First-principles data

According to LAK, gold at the silver position (site 1 of 2) in Ag<sub>3</sub>PSe<sub>4</sub> (No. 31) (8.33% Au) has a calculated width of the largest electronic gap close to E<sub>F</sub> of 1.059 eV and a calculated gap between the highest occupied and lowest unoccupied levels of 1.059 eV.
According to HSE, zinc at the gallium position (next to 3 As and 1 P) in In<sub>5</sub>Ga<sub>3</sub>PAs<sub>7</sub> (No. 25) (1 in 6) has a calculated width of the largest electronic gap close to E<sub>F</sub> of 0.616 eV and a calculated gap between the highest occupied and lowest unoccupied levels of 0.000 eV.